Computed values

Hg5O4Br2 in #72, Al on the Hg site (Al_Hg) (site 1 of 3), 1 of 20 replaced | DFT-HSE06 | substitution energy -5.49 eV
A15 Cr3Ir, Nb on the Cr site (Nb_Cr), 1 of 24 replaced | r2SCAN+rVV10 | substitution energy -0.27 eV